We ran B3LYP-D4/C-PCM on the second transition state in the aqueous cleavage of the Si-H bond of Si(OH)3-H by HF with H3O⁺ (3 further explicit waters, etchant at 1 mol/L, its parts already together, associative path; at this point: Si-H breaks and H transfer) and found that its Si(central)–H(leaving) bond length is 1.668 Å and its imaginary-mode frequency ν_i (magnitude) is 622 cm-1.
We ran DFT-PBEsol on polar orthorhombic (Pca21) HfO2 with Ho on 12.5% of the cation sites and compensating vacancies on 3.12% of the O sites (stress-free, one quasi-random Hf28Ho4O62 cell, single domain, axis 1 the long one and 3 along the polarization as counted from fluorite) (remark: not checked against measurements) and found that its e33 is -0.62 C/m2, its e31 is 0.04 C/m2, its e32 is -0.99 C/m2, its e15 is 0.27 C/m2 and its e24 is 0.70 C/m2.
When layered La-doped Pca2₁ HfO2, La on 12.5% of cation sites filling adjacent cation planes ⊥ b in turn, with compensating vacancies on 3.12% of O sites (stress-free, Hf28La4O62 cell, uniform polarization reversal with oxygen crossing the cation planes, through Pbcm) is calculated with r2SCAN+rVV10 (remark: not checked against measurements; includes an atom's hop to another site), the ΔE_sw (switching barrier) is 134.1 meV per formula unit, the energy difference between the reversed and initial states at fixed dopant positions is 11.9 meV per formula unit and the P_s = ΔP/2 along the c axis is 65.0 μC cm⁻².
When thermal ALD of Ni on Ni(111) from Ni(dmap)2, then CH3OH (doses: 10 Pa for 2 s then 100 Pa for 10 s, with 5 s purges, dmap: 1-dimethylamino-2-propoxide) is calculated with a mean-field microkinetic model on optB88-vdW//rev-vdW-DF2 (worse than guessing on published processes) (remark: this model missed its lab check; the model has no sink for the precursor's carbon, so any that stays limits growth; self-limited growth, with solid C favoured; not yet steady), the net Ni growth per cycle at 100 °C is 0.20 atoms/nm².
We ran DFT-r2SCAN on a nearest-neighbor Lu_Hf–W_Hf pair in m-hafnium dioxide (in its lowest form at each charge) (remark: not checked against measurements) and found that its acceptor ionization energy (−/0) is 3.03 eV, its dε(0/-1)/dP, referenced to the VBM is 18 meV/GPa and its d[E_C − ε(0/-1)]/dP is -12 meV/GPa.
When an O vacancy with added Cl near the interface of amorphous Al2O3 on amorphous SiO2 (0.6 Å into the amorphous Al2O3 from interface 1) is calculated with DFT-r2SCAN (remark: one site in one model; includes a wider rearrangement of the stack; its depth differs with its charge; the same calculation in HSE06 missed its lab check), the defect level (+1/-1) above E_V of a-Al2O3 is 3.11 eV.
When the reaction H(surface) + HI(g) → I(surface) + H2(g) on H-terminated Si(110) surface, one H atop each top Si atom, after I substitution of 2.4 H nm⁻² (1.25 nm² cell) is calculated with rev-vdW-DF2//r2SCAN+rVV10 (remark: r2SCAN+rVV10 missed its lab check on metals), the coverage-averaged reaction energy, 0 → this coverage is -0.88 eV and the interval-averaged reaction energy (coverage from 0.8/nm² to the current coverage) is -0.88 eV.
When vacancy-assisted La migration in zirconium mononitride in Fm-3m, no. 225 (on Zr's site, paired with a vacancy of Zr, rich limits set by the pure elements or spontaneous vacancies, ignoring other compounds) is calculated with PBEsol on r2SCAN geometries (remark: the same calculation in r2SCAN missed its lab check; diffusion in real samples may be far faster), the diffusion activation energy at the equilibrium vacancy concentration under Zr-rich conditions is 7.27 eV and the diffusion activation energy at the equilibrium vacancy concentration under N-rich conditions is 4.30 eV.
When the reaction of aqueous F⁻ and NH4⁺ with Si(SiH3)2(OH)-H that breaks its Si-H bond (a cluster representing silicon) (3 further explicit waters, etchant at 1 mol/L, its parts already together, associative path) is calculated with ωB97M-V/SMD//B3LYP-D4 (remark: this method missed its lab check), the ΔE_el(separated reactants → reactant complex) is -47.2 kJ/mol, the relative electronic energy of TS1 (Si–F bond forming, separated reactants = 0) is -28.1 kJ/mol, the electronic energy of the intermediate (IM, adduct) relative to the separated-reactant asymptote is -31.7 kJ/mol, the electronic energy at the second saddle point (breaking Si···H bond, transfer of H) with the separated reactants taken as zero is 20.2 kJ/mol and the ΔE_el(separated reactants → product complex) is -78.9 kJ/mol.
When a Ga atom (neighbours O at 1.78, 1.82, 1.87 and 1.95 Å; nearest metal Ga at 2.75 Å; 2.37 Å from the defect) at an O vacancy (charge +2; the missing O was bonded to 1 In and 2 Ga; nearest metals Ga at 2.4 Å, In at 2.5 Å, Ga at 2.5 Å, Zn at 2.9 Å and Zn at 3.3 Å) in amorphous multicomponent oxide with In, Ga and Zn cations in a mole ratio of 1:3:2 is calculated with LAK on r2SCAN geometries (remark: such values missed their lab check; a learned potential made the glass), the ⁷¹Ga NMR quadrupolar coupling parameter C_Q is 29.2 MHz and the asymmetry η_Q of the quadrupole coupling tensor is 0.82.
We ran HSE06 (relaxed in HSE06) + transition-state theory with r2SCAN prefactors on H interstitial in low-density amorphous InGaZnO4 (5.53 g/cm³) (mean over sites) (remark: a learned potential made the glass; not checked against measurements; leaves out hops that are too fast for the theory, which lowers the mean) and found that its common logarithm of the proton jump frequency in s⁻¹ from one O to another over the lowest barrier, charge state +1, at 400 °C is 7.8.
We ran DFT-HSE06 on Al_Si near the SiO2/Al0.25Ga0.75N polar-face interfaces (2.4 Å into the amorphous SiO2 from interface 1, the metal face, (0001), of Al0.25Ga0.75N against SiO2, at a site bonded to 4 O) (remark: one site in one model; involves a charge at which the stack's own anions bond to each other; this method missed its lab check) and found that its +1/0 CTL relative to the Al0.25Ga0.75N VBM is 0.09 eV, its conduction band minimum of Al0.25Ga0.75N minus the (+1/0) charge transition level is 3.63 eV, its defect level (+1/0) above E_V of a-SiO2 is 1.09 eV and its (+1/0) charge transition level below the CBM of amorphous SiO2 is 6.38 eV.
We ran rev-vdW-DF2 with spin-orbit coupling on AbC AcB-stacked HfSSe on SnS2, with HfSSe ordered S-Hf-Se from the bottom (sites lettered from the bottom, anions in capitals, strained to a common lattice) (remark: not checked against measurements) and found that its E_VBM(Γ) − E_vac (top side) is -5.772 eV, its VBM weight on layer 1 from the bottom is 0.00 %, its VBM weight on layer 2 from the bottom is 100 %, its E_CBM(M) − E_vac (top side) is -5.451 eV, its fraction of the CBM state localized on layer 1 from the bottom is 70 % and its fraction of the CBM state localized on layer 2 from the bottom is 30 %.
When Ag_i in amorphous Si3N4 (charge -1, Fermi level at mid-gap, mean over cells' lowest sites) is calculated with DD-PBE0 on r2SCAN geometries (remark: not checked against measurements; a learned potential made the glass; the guest binds to a flaw of the glass in some cells), the solution energy referenced to the isolated Ag atom is -0.24 eV.
We ran rev-vdW-DF2 on an ordered monolayer of the phosphonic acid C6H2F5O3P (R-PO(OH)2 → RPO3H* + H*, R = pentafluorophenyl, H* on a surface anion) on clean (10-10) facet of GaN (4.06 molecules per nm², 2 per cell) (remark: this kind of calculation missed its lab check; protons moved, so the layer isn't quite the equation's product) and found that its film thickness from the topmost atom of the uncoated substrate to the topmost atom of the monolayer, ignoring hydrogen is 8.1 Å.
When Sb_i in amorphous Ta2N (relaxed from the largest voids, mean over sites) is calculated with RPBE on r2SCAN geometries (remark: the same calculation in r2SCAN missed its lab check; a learned potential made the glass; other atoms move most in some hops; some hops don't start from their lowest state; single hops understate the barrier to diffusion), the smallest single-jump activation barrier is 1.96 eV.